First-principles data

Within PBEsol, a neutral vacant N site (next to 3 Si) in Ge3Si3N8 (P-6) (28-atom cell, from the pure elements) (remark: doubtful) is found to have an E_f of 5.70 eV.